Computed values

TaGa2 [P6/mmm]; WC; density of states within about 0.2 eV of the Fermi level 0.490 states/eV per atom; mean Fermi velocity 4.581 10⁵ m/s
D022 TaNi3; vdW-DF2; density of states within about 0.2 eV of the Fermi level 0.362 states/eV per atom; mean Fermi velocity 4.522 10⁵ m/s